Computed values

Crystal; Space group; System; Method; Remark; Specific surface energy [J m⁻²]
barium monosilicide (BaSi); Cmcm; (001)-oriented surface, 6.1 Å slab; MACE-MPA-0 (machine-learned potential); -; 0.48
zirconium silicon selenide (ZrSiSe); P4/nmm; (100)-oriented surface, 12.6 Å slab; DFT-LDA; doubtful: it includes the strain energy of another functional's geometry; 1.87
C40 TaSi2; P6222; (0001) surface, 11.0 Å film; PET-MAD-S 1.6 (machine-learned potential); -; 2.25
K₂PtC₂(112̄0); P3̄m1; 12.7 Å slab; DFT (PBEsol); -; 0.43
AgCuNiSn; F-43m; (110) surface, 6.7 Å film; PET-OMat-S (machine-learned potential); -; 0.91
2H-CuInO2; P63/mmc; (11-20) surface, 8.3 Å film; DFT (PBEsol); -; 0.95
PdNiGeSi; Pmn21; (010) surface, 5.7 Å film; DFT (PBE); -; 1.22
rock-salt silver(I) chloride(001); Fm3̄m; 10.9 Å slab; r²SCAN+rVV10; doubtful: it includes the strain energy of another functional's geometry; 0.37